Calculated properties

HSE06 run on Sc₆As₂S (C2/m), (0 1 0) surface plane, d_slab = 5.6 Å finished: density of states within about 0.2 eV of the Fermi level = 0.714 states/eV per atom